{"formula": "Co₂PdMn", "sg": "P2₁/m", "xc": "MACE-MPA-0 (machine-learned potential)", "G_VRH [GPa]": 54.30, "VRH Young's modulus [GPa]": 142.0, "Poisson's ratio (Voigt–Reuss–Hill average)": 0.307, "polycrystalline longitudinal sound velocity [km s⁻¹]": 4.635, "polycrystalline transverse sound velocity [km s⁻¹]": 2.444, "Debye temperature Θ_D from the average sound velocity [K]": 348.2}
{"formula": "MgHgSeTe", "sg": "P3m1", "xc": "PBE", "heat of formation [eV atom⁻¹]": -0.62}
{"formula": "ZrNbCN", "sg": "P4/mmm", "xc": "PET-OMAD-S (machine-learned potential)", "bulk modulus B [GPa]": 257}
{"formula": "CoPS₃", "sg": "C2/m", "xc": "rVV10", "average distance from the Co site to its 6 nearest neighbors [angstrom]": 2.382}
{"formula": "NbWSSe₃", "sg": "P3m1", "xc": "GFN1-xTB (tight binding)", "remark": "without LO-TO splitting", "highest optical phonon frequency at Γ [cm-1]": 402}
{"formula": "Zn₃PSb", "sg": "Pmm2", "case": "(001)-plane biaxial strain: -2.4%", "xc": "PBEsol", "lattice parameter a [angstrom]": 3.856, "b-axis lattice constant [angstrom]": 4.069, "c-axis lattice parameter [angstrom]": 6.399, "ρ [g/cm3]": 5.771, "avg. NN distance r_NN [angstrom]": 2.471, "d_min(Sb–first shell) [angstrom]": 2.642}
{"formula": "TiVO₄", "sg": "Cmmm", "xc": "PBEsol", "distance from titanium to the furthest atom in its first coordination sphere [angstrom]": 1.994}
{"formula": "K2TaNbO6", "sg": "Pm", "case": "-1.5% biaxial strain in the (001) plane", "xc": "PBEsol", "cell volume per atom [Å^3/atom]": 12.6}
{"formula": "Ba₂TiNbO₆", "sg": "P4/mmm", "case": "(001)-plane biaxial strain: +1%", "xc": "LDA", "cell volume per atom [Å^3/atom]": 13.0}
{"formula": "SnGeO₄", "sg": "Pmn2₁", "xc": "GLLB-SC", "calculated minimum direct band gap [eV]": 2.455}
{"formula": "Co₂CuAl₂", "sg": "R3m", "case": "lattice fixed to that of Ag₂CuAl₂", "xc": "PBEsol", "magnetization M [μB/atom]": 0.66}
{"formula": "Hg₃Zn₂S₃Se₂", "sg": "Cm", "xc": "PBE", "calculated energy gap [eV]": 0.00}